Simulation summary

hybrid DFT (HSE06) predicts that C on Si's site next to Cl on C's site in 4H-SiC (P63mc) (4H polytype, charge 0, spin 1/2, on the hexagonal site of C and the quasi-cubic site of Si, about Cs symmetry, nucleus: Si with 3 C at 1.83 Å, 1 Cl at 2.51 Å and 2 Si at 2.64 to 2.65 Å, with the most spin) has a net unpaired spin inside the atomic Voronoi polyhedron of 0.328 electrons, an integrated s spin density inside the atomic PAW sphere of 0.016 electrons, a l = 1 component of the spin population in the atom's PAW sphere of 0.135 electrons and a d-orbital spin population in the atom's PAW sphere of 0.016 electrons.

hybrid DFT (HSE06) gives Sn on Hf's site next to Ti on Hf's site in monoclinic HfO2 (P21/c) (charge -1, spin 1/2, about C1 symmetry, nucleus: Ti with 7 O at 2.02 to 2.28 Å, part of the defect and with the most spin) a net unpaired spin inside the atomic Voronoi polyhedron of 0.904 electrons, an integrated s spin density inside the atomic PAW sphere of 0.005 electrons, a l = 1 component of the spin population in the atom's PAW sphere of 0.007 electrons and a d-orbital spin population in the atom's PAW sphere of 0.871 electrons.